| Formula | Space group | System | Functional | Remark | Result |
|---|---|---|---|---|---|
| vapor-phase ligand metathesis of HfF4 with AlH(CH3)2 giving HfHF3 and Al(CH3)2F | - | - | collision-limit rate theory on ωB97M-V//ωB97X-D3(BJ) | not checked against measurements; no saddle was found, and the real rate may be far lower; one step's saddle wasn't found in DFT; the pair may be trapped as a complex | upper bound on log10(reaction probability per collision) at 100 °C (high-pressure limit) -1.6; upper bound on log10(reaction probability per collision) at 200 °C (high-pressure limit) -1.1; upper bound on log10(reaction probability per collision) at 300 °C (high-pressure limit) -0.9; upper bound on log10(reaction probability per collision) at 400 °C (high-pressure limit) -0.7 |
| the reaction Al(CH3)ClF* → Al(CH3)F* + Cl* on Al-terminated Al3Ta(110) | - | - | harmonic transition-state theory on r²SCAN+rVV10//rev-vdW-DF2 | the same calculation in rev-vdW-DF2 missed its lab check on barriers | log10 of the forward rate coefficient in s⁻¹ at 200 °C 5.9; log10 of the forward rate coefficient in s⁻¹ at 300 °C 7.1; log10 of the forward rate coefficient in s⁻¹ at 400 °C 7.8; common logarithm of the rate constant of the back reaction in s⁻¹ per site, at 300 °C and unit coverages 11.6; reactive sticking coefficient at 300 °C (log10) 0.0 |
| amorphous MgSiO3 | - | reaction Si-O + HF → Si-F + H-O of one molecule with one Si-O bond, at one 1.62 Å bond picked as typical, with the attacked Si bonded to 4 O, and the leaving O to 1 Si and 2 Mg at angles of 98° and 130° to the bond | r²SCAN on r²SCAN+rVV10 geometries | barely checked against measurements; a learned potential made the glass; other bonds change too; probably about 0.2 eV too low, to judge by coupled cluster on molecules; the search is unsure in glasses with a metal; the highest of 2 saddles | ΔE‡ (relative to the separated gas molecule and glass) 1.53 eV |
| CO(ads) layer on HfSi(210) (Si-term., b < c < a) | - | 1.07 nm² cell | rev-vdW-DF2 | - | work function at a coverage of 7.5 per nm² 5.46 eV; average Bader charge per adsorbate at a coverage of 7.5 nm⁻² -0.31 e; work function at a coverage of 9.4 per nm² 5.68 eV; average Bader charge per adsorbate at a coverage of 9.4 nm⁻² -0.32 e; work function at a coverage of 11.2 per nm² 5.90 eV; average Bader charge per adsorbate at a coverage of 11.2 nm⁻² -0.34 e |
| (In, Nb)-codoped t-Hf0.5Zr0.5O2 (P42/nmc) with dopants on 12.5% and 12.5% of cation sites, respectively | - | stress-free, one quasi-random Hf12Zr12In4Nb4O64 cell | r²SCAN+rVV10 | - | ρ 7.861 g cm⁻³ |
| 1T-HfS2 | P-3m1 | interstitial Cl | hybrid DFT (HSE06) | a lower state may be missing; the guest may have taken a host atom's site; this method missed its lab check | highest stable charge state 1 e |
| polar orthorhombic (Pca21) HfO2 with Ce on 6.25% of the cation sites | - | (111) film at -2% biaxial strain, one quasi-random Hf30Ce2O64 cell, uniform polarization reversal through the tetragonal structure | r²SCAN+rVV10 | this method missed its lab check; the tetragonal structure is distorted; real films switch at far lower fields | intrinsic coercive field from the maximum slope of the switching path, forward 22.1 MV/cm; intrinsic coercive field from the maximum slope of the switching path, backward 16.6 MV/cm |
| single Ta_Si defect 1.9 Å beneath the Si-terminated PtSi(011) surface | - | axes b < a < c | BEEF-vdW on rescaled rev-vdW-DF2 geometries | the same calculation in rev-vdW-DF2 missed its lab check on pure metals | substitution energy of Ta for Si relative to bulk Ta and bulk Si 1.77 eV; E_segr from a like site at 5.1 Å depth to this site (negative if exothermic) -0.11 eV |
| bare (0001)-oriented ruthenium surface | - | surface Ru atom (bonded to 9 Ru, and to Ru of the adsorbate; level with the adsorbate-free surface's top heavy atom; one of 2 alike) beside reacted (benzene)(1,3-cyclohexadiene)ruthenium (split into C12H13Ru (on Ru) and H (on Ru)), coverage 0.99 per nm² | RPBE ΔSCF on r²SCAN+rVV10 geometries | its lab check passed, but had no case like this; other products may be lower | binding energy of the Ru 3d5/2 photoemission line (zero at the Fermi level, calibrated using one measured line) 279.66 eV; ΔBE(Ru 3d5/2) vs. the substrate peak -0.34 eV |
| gaseous Si(NH2)(OMe)2 | - | name: amidodimethoxosilicon | ωB97X-D3(BJ) | - | net atomic charge of silicon in the Hirshfeld scheme 0.38 e; Hirshfeld charge of the amido ligand -0.08 e; charge on each OCH3 ligand (Hirshfeld) -0.14 e; Hirshfeld Nα − Nβ for the Si atom 0.71; Hirshfeld Nα − Nβ for the amido ligand 0.12; Hirshfeld spin population of each OMe group 0.1 |
| the gas-phase dissociative electron attachment e⁻ + NFBr2 → NFBr⁻ (as loosely held pieces) + Br | - | - | CCSD(T)//ωB97X-D3(BJ) | not checked against measurements | 0 K thermochemical limit for the reaction -0.78 eV |
| isolated neutral As–Kr atom pair | - | lowest electronic state found, relative to the separate atoms | scalar-relativistic CCSD(T) | not checked against measurements | pair potential V(r) at r = 1.2 Å 68.60 eV; pair potential V(r) at r = 1.3 Å 46.80 eV; pair potential V(r) at r = 1.4 Å 32.01 eV; pair potential V(r) at r = 1.5 Å 21.99 eV; pair potential V(r) at r = 1.6 Å 15.23 eV; pair potential V(r) at r = 1.8 Å 7.609 eV |
| o-HfO2 | Pca21 | substitutional fluorine impurity at the oxygen site complexed with a substitutional silicon impurity at the hafnium site, in its lowest form at each charge | DD-r²SCAN | not checked against measurements | ΔV_rel (q = -1, EF = EV) 9.4 Å^3; relaxation volume for q = -1, EF at the CBM 7.6 Å^3; ∂E^f/∂ε_biax, (001) plane, tensile ε > 0, q = -1, EF = VBM -168 meV/%; formation energy change per unit tensile strain under [100] uniaxial stress, q = -1, EF at the valence band maximum -34 meV/% |
| a-SiO2 slab with 4.1 surface OH per nm² | - | reaction O-H* + MoCl5 → O-MoCl4* + HCl at a full inhibitor layer of bis(dimethylamino)dimethylsilane (bound by SiMe2(NMe2)2 + H* → SiC4H12N* + C2H7N; 2.1 per nm²), less one molecule per cell,, 1.45 nm² cell | r²SCAN+rVV10 | one patch of a glass that a learned potential made; the reference layer relaxed to a lower form; the slab has a lower form | Bader charge on the reacting O atom in the transition state -1.41 e; Bader charge on the reacting H atom in the transition state 0.47 e; Bader charge on the reacting Mo atom in the transition state 2.09 e; Bader charge on the reacting Cl atom in the transition state -0.46 e |
| gaseous PdH | - | name: palladium monohydride | B2GP-PLYP-D3(BJ)//ωB97X-D3(BJ) | not checked against measurements | vertical IP 8.64 eV; adiabatic ionisation potential (AIP) 8.61 eV; vertical electron affinity 1.31 eV; adiabatic electron affinity EA_ad 1.32 eV; anion vertical electron detachment energy (VEDE) 1.31 eV |
| 3C-SiC | - | substitutional boron impurity at the silicon site complexed with a substitutional nitrogen impurity at the carbon site, in its lowest form at each charge | DD-r²SCAN | not checked against measurements | lowest principal elastic dipole moment at charge 0 (positive sign: defect expands the lattice) -15.3 eV; second-largest principal component of the elastic dipole tensor for charge state 0 (positive if the defect expands the lattice) -15.3 eV; maximum eigenvalue of the elastic dipole tensor Pij for q = 0 (positive = expansive) 0.0 eV |
| (Zn, Zr)-codoped AlN in the rocksalt structure (12.5% and 12.5% of cation sites, respectively) | - | stress-free, one quasi-random Al36Zn6Zr6N48 cell | r²SCAN+rVV10 | this method missed its lab check | relative energy with respect to the wurtzite phase 270.2 meV per formula unit |
| reaction of Ti(OH)3-NHTi(OH)3 (a model cluster for the oxidized titanium nitride surface) with H2O2 in water that breaks the Ti–N bond without O–O cleavage | - | 3 further explicit waters, etchant at 1 mol/L, a path on which the metal first binds the new group | PBE0-D3(BJ)/SMD//B3LYP-D4 | this method missed its lab check; includes the metal's uptake of water; the metal may hold too few waters; forms with a further bridge, which can be much lower, were left out | ΔG of the reactant complex vs. separated reactants (25 °C) -11.5 kJ/mol; Gibbs free energy of the first transition state (Ti-O bond formation) relative to the separated reactants at 25 °C 1.5 kJ/mol; ΔG of the first intermediate (bond unbroken, new non-aqua ligand on the metal) vs. separated reactants at 25 °C -6.4 kJ/mol; ΔG‡(TS2, H transfer) measured from the separated reactants at 25 °C 7.9 kJ/mol; second-intermediate free energy referenced to the free reactants (bond not yet broken, entering group other than water bonded to the metal, 25 °C) -15.5 kJ/mol; G_rel of intermediate 3 (bond intact, new non-H2O ligand on metal, zero at separated reactants, 25 °C) -56.9 kJ/mol |
| RuH(PF3)3* dissociation to RuH(PF3)2* + PF3* over the Ru/Si-terminated CsCl-type RuSi(110) slab | - | - | rev-vdW-DF2 | - | d(Ru–P) at the transition state for the bond being cleaved 2.47 angstrom; absolute value of the transition-state imaginary frequency, frozen slab 56 cm⁻¹; q_Bader(ads) at the TS -0.49 e; ΔZPE‡ (forward) -0.01 eV |
| third intermediate in the aqueous cleavage of the Si-Si bond of SiF-Si at a corner of a ten-atom cage cut from silicon and capped with H, as on a (111) face (a cluster model of silicon) by F⁻ | - | 3 further explicit waters, etchant at 1 mol/L, associative path; at this point: with the bond broken and a new group on the center | ωB97M-V/SMD//B3LYP-D4 | - | IAO net charge q(Si) of the central atom 1.16 e; net atomic charge of the leaving Si from IAO population analysis -0.30 e; Wiberg bond index of the newly formed Si–O bond 0.37 |
| Cu (111), bare | - | reaction Ru(EtCp)2 → C14H17Ru* + H* (by C-H scission; Ru(EtCp)2 = bis(ethylcyclopentadienyl)ruthenium) at a full inhibitor layer of trichloro(propyl)silane (bound by Si(nPr)Cl3 → SiC3H7Cl2* + Cl*; 2.0 per nm²), less one molecule per cell,, 1.48 nm² cell, gas at 10 Pa | transition-state theory on rev-vdW-DF2//r²SCAN+rVV10 | not checked against measurements; an unconfirmed saddle; assumes that the H is carried off; the inhibitors move aside, over an unknown barrier; with estimated vibrations | log10 of the net rate per site in s⁻¹ at 150 °C, ignoring competing reactions -2.3; log10 of the net rate per site in s⁻¹ at 250 °C, ignoring competing reactions -2.0; log10 of the net rate per site in s⁻¹ at 350 °C, ignoring competing reactions -1.7 |
| F interstitial in amorphous In-Ga-Zn-O (In:Ga:Zn = 1:3:6) | - | at a site where it rests at charge -1 as a fluoride ion, with F bonded to Zn at 2.06 Å, Zn at 2.10 Å, Zn at 2.23 Å, Fermi level at the conduction band minimum, against ½F2 | HSE06 (relaxed in HSE06) | a learned potential made the glass; not checked against measurements; one site in one model | ΔEf (charge -1) -3.64 eV |
| P42/nmc-phase Hf0.5Zr0.5O2 with 6.25% Si cation substitution and uncompensated vacancies on 1.56% of the O sites | - | stress-free, one quasi-random Hf15Zr15Si2O63 cell | r²SCAN+rVV10 | the tetragonal cell is distorted, and is tetragonal only on average | effective number of nearest neighbors of O 3.0; mean interatomic distance from O to its bonded neighbors 2.072 angstrom |
| amorphous TiO2 with 4.1 OH per nm² | - | reaction [C4H9S]* + MoCl5 → Cl* + [C4H9S]MoCl4 at a full inhibitor layer of butanethiol (bound by BuSH + OH* → C4H9S* + H2O; 2.7 per nm²), 1.46 nm² cell, gas at 10 Pa | transition-state theory on optB88-vdW//r²SCAN+rVV10 | not checked against measurements; from a constrained structure, not a true saddle; one patch of a glass that a learned potential made; the products lie above the transition state; with estimated vibrations | Arrhenius parameter Ea for the rate constant from the adsorbed state at 400 °C 0.18 eV; lg(k/s⁻¹) for the reaction starting from the adsorbed state, 400 °C 11.8; log10 of the reactive sticking coefficient at 400 °C 0.0 |
| adsorbed Mo(CO)6 on bare Co(0001) | - | coverage 1.19 per nm², intact | r²SCAN+rVV10 | at best metastable, as a reacted form is lower in r2SCAN+rVV10 | E_def(surface) 0.40 eV; distortion energy of the adsorbate, E_dist,ads 3.10 eV; interaction energy of adsorbate and substrate frozen in their adsorbed geometries -5.97 eV; nonlocal correlation contribution to the adsorption energy (dispersion) -0.99 eV |
| Mo(NH2)I2 bound to the (001) face of β-Mo2N terminated by both molybdenum and nitrogen | - | - | rev-vdW-DF2 | the program warned about an electronic state | smallest bond length between Mo of the adsorbate and N of the surface 2.10 angstrom; shortest molybdenum-molybdenum bond from adsorbate to surface 2.24 angstrom; smallest bond length between I of the adsorbate and Mo of the surface 2.91 angstrom; smallest bond length between N of the adsorbate and Mo of the surface 2.15 angstrom; longest molybdenum-iodine bond length in the adsorbate 3.00 angstrom; intramolecular Mo–N bond length of the adsorbed species 2.16 angstrom |
| surface reaction MoH* + H* = Mo* + H2* on the (321) facet of Mo | - | - | r²SCAN+rVV10//rev-vdW-DF2 | this method puts whole depositions too far uphill | surface reaction energy ΔE, each adsorbate in its own cell 1.15 eV |
| initially bare W(110), after adsorbing 10.6 F per nm² | - | 0.85 nm² cell | rev-vdW-DF2//r²SCAN+rVV10 | r2SCAN+rVV10 missed its lab check on level shifts | work function 5.70 eV; work function change relative to the unmodified surface 0.70 eV |
| vacant O site near the boundary between non-crystalline HfO2 and non-crystalline InGa3Zn2O8 | - | 0.1 Å into the amorphous HfO2 from interface 2, at a site bonded to 2 Hf + 1 In + 1 Zn | hybrid DFT (HSE06) | one site in one model; one charge is only metastable; the defect moves or rebonds away from this site; not converged with the cell's size; a lower structure may be missing; this method missed its lab check | (+2/0) charge transition level above the VBM of amorphous HfO2 3.44 eV; CTL (+2/0) depth below the a-HfO2 CBM 2.12 eV |
| low-density a-InGaZnO4 (ρ = 5.53 g/cm³) | - | In atom (bonded to 5 O; 2.66 Å from the defect) at interstitial H (charge +1; as a hydroxyl; nearest metals Ga at 2.5 Å, In at 2.7 Å, In at 2.7 Å, In at 2.8 Å and Zn at 3.1 Å) | HSE06 on r²SCAN geometries | such values missed their lab check, which had only other elements; a learned potential made the glass | ¹¹⁵In quadrupolar coupling constant C_Q 103 MHz |
| In4NiCa | Cmcm | r2SCAN structure, axes a < c < b | hybrid DFT (HSE06) | - | ballistic conductance per unit area across the (001) plane 0.453 ×10¹⁵ S/m²; ballistic conductance per unit area across the (100) plane 0.556 ×10¹⁵ S/m²; ballistic conductance per unit area across the (010) plane 0.383 ×10¹⁵ S/m²; ballistic conductance per unit area across the (110) plane 0.549 ×10¹⁵ S/m²; ballistic conductance per unit area across the (101) plane 0.530 ×10¹⁵ S/m²; ballistic conductance per unit area across the (011) plane 0.456 ×10¹⁵ S/m² |
| entrance-channel complex of the gas-phase RhCl(CO)2 + AlH3 → RhH(CO)2 + AlH2Cl exchange reaction | - | singlet | ωB97X-D3(BJ) | - | r(Al–Cl) for the bond made in the reaction 4.29 angstrom; Mayer bond order for the aluminum–chlorine bond established in the course of the reaction 0.04 |